Calculations on scandium chromium molybdenum nitride (Sc2CrMoN5) (P6_3/mmc, #194) with r2SCAN meta-GGA yield a mean atomic volume of 10.8 Å3/atom.

With r2SCAN+rVV10, we obtain for titanium tungsten oxide (Ti2WO7) (P-1, #2) a mean atomic volume of 10.8 Å3/atom.